DFT results

When Bi2Te3 (R-3m) is measured, the formation enthalpy is -77.4 kJ/mol (298 K). r2SCAN+D3(BJ) predicts that bismuth telluride [R3m] has a ΔEf of -0.26 eV per atom. HSE06 hybrid DFT gives HfTiMoZn [P4mm] a ΔEf of -0.16 eV per atom.